Calculated properties

Crystal & Case & Theory & Remark & Mean per-molecule reaction energy (ΔE) [eV] & Reaction energy for refilling the vacancy left by the most weakly bound molecule [eV] \\
\hline
amorphous SiO2 surface with an OH density of 4.1 nm⁻² & full inhibitor layer of imidazole (bound by imidazole → imidazole*), surface cell area 1.45 nm², 4.8 molecules nm⁻² & ωB97M-V//r2SCAN+rVV10 & r2SCAN+rVV10 missed its lab check on layers' densities and losses; one patch of a glass that a learned potential made; the slab has a lower form; this layer may not form & -0.98 & -0.85 \\
Si(100)-(2×1), with one H on each dimer atom & full inhibitor layer of aniline (bound by aniline → C6H6N* + H*, opening a bond of the surface), 1.18 nm² cell, 3.4 molecules per nm² & r2SCAN+rVV10 & this method missed its lab check on layers' densities and losses; this layer may not form & -0.61 & -0.51 \\
pristine Ru(0001) & full inhibitor layer of diethyl disulfide (bound by Et2S2 → 2 C2H5S*), surface cell area 1.57 nm², 2.5 molecules nm⁻² & r2SCAN+rVV10 & this method missed its lab check on layers' densities and losses & -4.99 & -4.43 \\
amorphous Si3N4 surface with 4.3 NH2 nm⁻² and 4.3 NH nm⁻² & full inhibitor layer of butyltrihydroxysilane (bound by Si(nBu)(OH)3 + NH2* → SiC4H11O3* + NH3), surface cell area 1.16 nm², 3.4 molecules nm⁻² & r2SCAN+rVV10 & this method missed its lab check on layers' densities and losses; one patch of a glass that a learned potential made; the slab has a lower form & -1.52 & -1.62 \\
bare TiN(100) surface & full inhibitor layer of hexamethyldisilazane (bound by SiMe3(NHSiMe3) → Si2C6H18N* + ½ H2), surface cell area 1.78 nm², 1.7 molecules nm⁻² & rev-vdW-DF2//r2SCAN+rVV10 & r2SCAN+rVV10 missed its lab check on layers' densities and losses; its electronic state is in doubt & -0.81 & -0.98 \\
amorphous HfO2 surface with an OH density of 6.7 nm⁻² & full inhibitor layer of bis(dimethylamino)dimethylsilane (bound by SiMe2(NMe2)2 + H* → SiC4H12N* + C2H7N), surface cell area 1.19 nm², 1.7 molecules nm⁻² & rev-vdW-DF2//r2SCAN+rVV10 & r2SCAN+rVV10 missed its lab check on layers' densities and losses; one patch of a glass that a learned potential made; sensitive to the site; the full layer is bonded otherwise than a lone molecule & -1.20 & -1.14 \\
amorphous Al2O3 surface with an OH density of 7.2 nm⁻² & full inhibitor layer of methoxytrimethylsilane (bound by SiMe3(OMe) + H* → SiC3H9* + CH4O), surface cell area 1.11 nm², 2.7 molecules nm⁻² & optB88-vdW//r2SCAN+rVV10 & r2SCAN+rVV10 missed its lab check on layers' densities and losses; one patch of a glass that a learned potential made; sensitive to the site; the slab has a lower form; this layer may not form & -0.59 & -0.64 \\
pristine Cu(111) & full inhibitor layer of ethanol (bound by EtOH → C2H5O* + ½ H2), surface cell area 1.48 nm², 4.7 molecules nm⁻² & rev-vdW-DF2//r2SCAN+rVV10 & r2SCAN+rVV10 missed its lab check on layers' densities and losses & -0.23 & -0.11 \\
pristine Mo(110) & full inhibitor layer of hexanethiol (bound by HexSH → C6H13* + S* + ½ H2), surface cell area 1.54 nm², 2.6 molecules nm⁻² & r2SCAN+rVV10 & this method missed its lab check on layers' densities and losses; the first product reacted further; this form may be reached only by further steps & -4.53 & -4.25 \\
amorphous MoO3 with 4.1 OH per nm² (a model of molybdenum's native oxide) & full inhibitor layer of 3-hexyne (bound by hexyne + H* → C6H11*), 1.46 nm² cell, 2.7 molecules per nm² & r2SCAN+rVV10 & this method missed its lab check on layers' densities and losses; one patch of a glass that a learned potential made & -1.73 & -1.59 \\
pristine W(110) & full inhibitor layer of ethanol (bound by EtOH → C2H5O* + ½ H2), surface cell area 1.48 nm², 6.7 molecules nm⁻² & optB88-vdW//r2SCAN+rVV10 & r2SCAN+rVV10 missed its lab check on layers' densities and losses & -1.43 & -1.04 \\
hydroxylated hexagonal La2O3(0001), with 10.0 OH per nm² & full inhibitor layer of (dimethylamino)trimethylsilane (bound by SiMe3(NMe2) + H* → SiC3H9* + C2H7N), 1.20 nm² cell, 2.5 molecules per nm² & optB88-vdW//r2SCAN+rVV10 & r2SCAN+rVV10 missed its lab check on layers' densities and losses; the slab has a lower form; this layer may not form & -1.21 & -1.27 \\
pristine Pt(111) & full inhibitor layer of pyridine (bound by pyridine → C5H4N* + ½ H2), surface cell area 1.67 nm², 4.2 molecules nm⁻² & optB88-vdW//r2SCAN+rVV10 & r2SCAN+rVV10 missed its lab check on layers' densities and losses & -1.08 & -0.80 \\
amorphous Ta2O5 surface with an OH density of 4.7 nm⁻² & full inhibitor layer of ethanol (bound by EtOH + OH* → C2H5O* + H2O), surface cell area 1.27 nm², 4.7 molecules nm⁻² & optB88-vdW//r2SCAN+rVV10 & r2SCAN+rVV10 missed its lab check on layers' densities and losses; one patch of a glass that a learned potential made; the slab has a lower form & -0.31 & -0.01 \\
bare TiC(100) surface & full inhibitor layer of butanethiol (bound by BuSH → C4H9S* + H*), surface cell area 1.21 nm², 2.5 molecules nm⁻² & RPBE//r2SCAN+rVV10 & r2SCAN+rVV10 missed its lab check on layers' densities and losses & 0.14 & 0.57 \\
(0001) facet of wurtzite-type ZnO bearing 5.6 bridging hydroxyl (OH) groups per square nanometer & full inhibitor layer of (dimethylamino)trimethylsilane (bound by SiMe3(NMe2) + H* → SiC3H9* + C2H7N), surface cell area 1.44 nm², 2.8 molecules nm⁻² & HSE06-D3(BJ)//r2SCAN+rVV10 & r2SCAN+rVV10 missed its lab check on layers' densities and losses; this layer may not form & -1.22 & -1.32 \\
bare TiSi2 (C54) (001) & full inhibitor layer of 3-hexyne (bound by hexyne → C6H9* + H*), surface cell area 1.57 nm², 2.6 molecules nm⁻² & RPBE//r2SCAN+rVV10 & r2SCAN+rVV10 missed its lab check on layers' densities and losses; the slab has a lower form & -0.35 & -0.26 \\